DFT results

* amorphous SiO2 with 4.1 OH/nm², band of the O-H stretch of hydrogen-bonded OH bonded to Si (the 2nd highest in wavenumber of 3 such; one mode per cell) at the reacting site after the step O-H* + SiMe3(OMe) → O-SiMe2(OMe)* + CH4, slab model with a cell area of 1.5 nm²: r2SCAN+rVV10 (remark: such values missed their lab check in r2SCAN+rVV10; one small patch, and a learned potential made the glass; the product may have lower forms; rough for a hydrogen-bonded group) anharmonic wavenumber (Morse estimate) 3112 cm-1